DFT results

Compound & Case & Method & Remark & Core-level Ta 4f7/2 binding energy (from the Fermi level, calibrated to one measured line) [eV] \\
\hline
bare cubic TaN(100), distorted & surface Ta atom (bonded to 5 N, and to Si of the adsorbate; 0.5 Å below the adsorbate-free surface's top heavy atom; one of 2 alike) beside reacted Si2H6 (split into 2 × SiH3 (on Ta)), coverage 0.65 per nm² & PBEsol ΔSCF on r2SCAN+rVV10 geometries & its lab check passed, but had no case like this; the thin slab distorts; the surface is metastable, as it has a lower form; the slab is probably too thin, so it may be 0.4 eV off; its calibration, in a metal, may not carry over; other products may be lower & 23.43 \\